Computed values

compound  space group  case  functional  remark  total spin moment ms of the cell [μB]  maximum local spin moment [μB]
LiBiZr2O6  #146  F replacing O (site 2 of 2), F doping level: 8.33%  mBJ  -  1  0.580
tetragonal SrTiO3  -  In replacing Sr, 1-in-8 replacement  GGA-PBEsol  doubtful: the cell's symmetry or starting geometry may have kept it from a lower structure  0.138  0.013